{"formula": "Sn(NMe2)4 adsorbed on amorphous InGaZnO4 with 6.9 OH per nm²", "case": "coverage 0.86 per nm², reacted: SnC8H25N4 (with H from the surface, on Ga and O)", "xc": "RPBE-D3//r²SCAN+rVV10", "remark": "not checked against measurements; one small patch, and a learned potential made the glass; the surface is metastable, as it has a lower form; other products may be lower", "adsorption energy with surface reaction, referenced to the gas-phase molecule (exothermic negative) [eV]": -2.30}
{"formula": "methyl-terminated amorphous SiO2 with residual OH (2.8 Si-CH3 and 1.4 OH per nm²), a model of SiOCH", "case": "butanoic acid adsorbed, simulation cell cross-section 1.45 nm²", "xc": "transition-state theory on rev-vdW-DF2//r²SCAN+rVV10", "remark": "not checked against measurements; one patch of a glass that a learned potential made; the slab may have a lower form", "molecular desorption activation energy from the local Arrhenius slope at 250 °C [eV]": 0.81, "log10 of the molecular desorption rate constant in s⁻¹ at 150 °C": 8.3, "log10 of the molecular desorption rate constant in s⁻¹ at 250 °C": 10.1, "log10 of the molecular desorption rate constant in s⁻¹ at 350 °C": 11.4, "log10 of the molecular desorption rate constant in s⁻¹ at 450 °C": 12.3}
{"formula": "CoCp(CO)2 adsorbed on hydroxylated monoclinic HfO2(-111), with 2.3 terminal OH and 2.3 bridging OH per nm²", "case": "coverage 0.76 per nm², intact", "xc": "rev-vdW-DF2//r²SCAN+rVV10", "remark": "not checked against measurements; a bond of the surface opens", "adsorption energy E_ads (negative = exothermic) [eV]": -0.70}
{"formula": "NBN adsorbed on Ru(10-15)", "xc": "optB88-vdW//rev-vdW-DF2", "remark": "the same calculation in rev-vdW-DF2 missed its lab check", "energy of formation from NH3(g), BH3(g) and H2(g) [eV]": -1.90}